Computed values

Task: estimate the r²SCAN on HSE06 geometries result for the Re_Hf defect in m-hafnium(IV) oxide (charge +2, spin 1/2, about C1 symmetry, nucleus: O with 1 Re at 2.02 Å and 3 Hf at 2.22 to 2.35 Å, 2.02 Å from the atom with the most spin).
Answer: ¹⁷O CQ -4.63 MHz and local spin population from Voronoi analysis 0.052 electrons

Q: What does r²SCAN on HSE06 geometries give for the Ta_Al defect in α-aluminum(III) oxide (charge -1, spin 3/2, about C3 symmetry, nucleus: O with 3 Al at 1.81 to 1.99 Å and 1 Ta at 2.16 Å, 2.16 Å from the atom with the most spin, mean of 3 alike)?
A: The ¹⁷O CQ is 2.33 MHz and the local spin population from Voronoi analysis is 0.093 electrons.

Q: What does r²SCAN on HSE06 geometries give for Cl on O's site next to La on Zr's site in monoclinic ZrO2 [P21/c] (charge -1, spin 1/2, on the O site with 3 Zr at a mean 2.09 Å, about C1 symmetry, nucleus: O with 4 Zr at 2.13 to 2.30 Å, 3.76 Å from the atom with the most spin)?
A: The ¹⁷O CQ is -0.45 MHz and the local spin population from Voronoi analysis is 0.021 electrons.

Task: estimate the r²SCAN on HSE06 geometries result for La on Hf's site next to a vacancy of O in HfSiO4 [I41/amd] (charge 0, spin 1/2, about Cs symmetry, nucleus: O with 1 Si at 1.61 Å, 1 Hf at 2.16 Å and 1 La at 2.31 Å, 5.65 Å from the atom with the most spin) (remark: this charge is never the stable one).
Answer: ¹⁷O CQ -2.72 MHz and local spin population from Voronoi analysis 0.005 electrons